{"formula": "Bi₃Ti₃KTe", "sg": "R-3m", "xc": "r2SCAN meta-GGA", "density ρ [g/cm^3]": 7.27, "signed distance to the hull of all other phases (positive above) [meV atom⁻¹]": 38, "E_coh [eV atom⁻¹]": 3.48, "total DOS at the Fermi energy [per eV per atom]": 0.39}
{"formula": "Mo₂LiS₄", "sg": "I4₁22", "xc": "r2SCAN meta-GGA", "density ρ [g/cm^3]": 4.13, "signed distance to the hull of all other phases (positive above) [meV atom⁻¹]": 239, "E_coh [eV atom⁻¹]": 4.36, "total DOS at the Fermi energy [per eV per atom]": 0.37}